When Ba2Cu2US5 (space group C2/m) is calculated with r2SCAN and HSE06, the centre of the most intense infrared absorption band is 187 1/cm.